DFT results

Within HISS, a vacant Ge site near the interface between a SiO2 layer and the underlying Si0.5Ge0.5(001) held at the in-plane lattice constant of Si (at a depth of 9.1 Å in the Si0.5Ge0.5 from interface 2, with 2 Ge + 2 Si as nearest neighbors) (remark: one site in one model; shallow levels aren't counted; a nearby site is lower; a lower state of another sort isn't counted) is found to have a stable charge with the Fermi level at the VBM of Si0.5Ge0.5 of 0.00 e and a stable charge with the Fermi level at the CBM of Si0.5Ge0.5 of -2 e.